Calculated properties

With r2SCAN meta-GGA, we obtain for TiYKO4 in Pbcm, No. 57 a computed Eg (direct) of 2.85 eV.
Calculations on NpPtBa2O6 in C2/m, No. 12 with r2SCAN meta-GGA yield a computed Eg (direct) of 1.07 eV and a computed band gap with SOC of 0.90 eV.